Within DFT (r2SCAN), a (111) slab of tetragonal V-Pd-Ga compound VPd₆Ga in P4/mmm is found to have an electron work function of 4.6 eV.
A (331) slab of L21 Pd₂TiSn was studied in DFT (r2SCAN), where its electron work function equals 4.5 eV.
Within DFT (r2SCAN), a (10-10) slab of hexagonal technetium aluminum carbide TcAlC₂ in P6₃/mmc is found to have an electron work function of 4.2 eV.
Within DFT (r2SCAN), a (010) slab of orthorhombic manganese iron boride MnFeB in Cmcm is found to have an electron work function of 3.8 eV.
A (210) slab of cubic iron rhodium antimonide FeRhSb in F-43m was studied in DFT (r2SCAN), where its electron work function equals 4.4 eV.
Within DFT (r2SCAN), a (211) slab of tetragonal lutetium cobalt carbide LuCoC in P4/mmm is found to have an electron work function of 3.2 eV.
A (221) slab of cubic Ti-Mn-Ru compound TiMnRu₂ in Fm-3m was studied in DFT (r2SCAN), where its electron work function equals 4.2 eV.
A (01-18) slab of rhombohedral copper scandium sulfide Cu₃Sc₅S₄ in R-3m was studied in DFT (r2SCAN), where its electron work function equals 2.9 eV.
Within DFT (r2SCAN), a (001) slab of monoclinic gallium vanadium oxide GaV₄O₁₀ in C2/m is found to have an electron work function of 5.5 eV.
Within DFT-PBEsol, the (113) surface of Nb2V4InSn in P4/mmm is found to have an electron work function of 4.3 eV.
Within r2SCAN+D4, a (001) slab of orthorhombic Zr₃As₂Se₄ in Immm is found to have an electron work function of 5.3 eV.
Within DFT (r2SCAN), a (10-12) slab of trigonal lanthanum rhodium selenide La₅Rh₃Se₂ in P-3m1 is found to have an electron work function of 2.6 eV.
A (210) slab of cubic promethium thallium carbide Pm₃TlC in Pm-3m was studied in r2SCAN+rVV10, where its electron work function equals 2.9 eV.
A (110) slab of tetragonal Fe-Co-Rh compound Fe₆CoRh₂ in I4/mmm was studied in DFT (r2SCAN), where its electron work function equals 4.7 eV.
A (101) slab of tetragonal potassium sodium tungsten oxide KNaW₂O₆ in P4/mmm was studied in DFT (r2SCAN), where its electron work function equals 3.1 eV.
Within r2SCAN+rVV10, a (20-21) slab of NiAs-type chromium monoselenide is found to have an electron work function of 4.4 eV.
Within DFT (r2SCAN), a (111) slab of cubic radium germanide Ra₂Ge in Fm-3m is found to have an electron work function of 1.9 eV.
Within DFT (r2SCAN), a (210) slab of orthorhombic Mn-Pd-Zn compound MnPd₂Zn in Pmma is found to have an electron work function of 4.5 eV.
A (001) slab of monoclinic cadmium tin antimonide CdSnSb₂ in P2₁/c was studied in r2SCAN+rVV10, where its electron work function equals 4.5 eV.
Within DFT (r2SCAN), a (115) slab of tetragonal Ta-Re-Os-Al compound Ta₅Re₂Os₈Al₅ in P4/mmm is found to have an electron work function of 4.9 eV.
A (115) slab of tetragonal Y-Pd-Sn compound YPd₁₅Sn₄ in P4/mmm was studied in DFT (r2SCAN), where its electron work function equals 4.5 eV.
A (21-32) slab of hexagonal Mn₅Si₃C in P6₃/mcm was studied in DFT (r2SCAN), where its electron work function equals 4.4 eV.
A (112) slab of tetragonal Ca-Ni-Pd compound CaNiPd₂ in P4/mmm was studied in DFT-PBEsol, where its electron work function equals 2.7 eV.
A (001) slab of orthorhombic molybdenum manganese cobalt boride MoMn₂Co₃B₃ in Pmma was studied in DFT (r2SCAN), where its electron work function equals 5.1 eV.